Within HSE06 with spin–orbit coupling, holes in ThAs2 (Pnma) is found to have a thermopower at 300 K for a doping level of 1e+18 cm⁻³ of 23 μV/K, a thermopower at 300 K for a doping level of 1e+19 cm⁻³ of 24 μV/K, a thermopower at 300 K for a doping level of 1e+20 cm⁻³ of 33 μV/K and a thermopower at 300 K for a doping level of 1e+21 cm⁻³ of 24 μV/K.